Computed values

Compound, Symmetry, System, Method, Result
orthorhombic Fe3RhPtGa(010) surface, Imm2, slab: large, DFT-r2SCAN, adsorption energy of O by r2SCAN 0.52 eV
monoclinic PtCuAs4(100) surface, P2_1/c, slab: large, DFT-r2SCAN, adsorption energy of O by r2SCAN 1.08 eV; adsorption energy of OH by r2SCAN 0.07 eV; adsorption energy of O less that of OH by r2SCAN 1.02 eV
rhombohedral Sr2Pd2Au15, R-3m, -, DFT-r2SCAN, adsorption energy of O by r2SCAN 1.40 eV; adsorption energy of OOH by r2SCAN 3.16 eV; adsorption energy of O less that of OOH by r2SCAN -1.76 eV
orthorhombic Cu2Co2Te5Se(011) surface, Pmmn, slab: large, DFT-r2SCAN, adsorption energy of O by r2SCAN 1.31 eV; adsorption energy of OH by r2SCAN 0.27 eV; adsorption energy of O less that of OH by r2SCAN 1.04 eV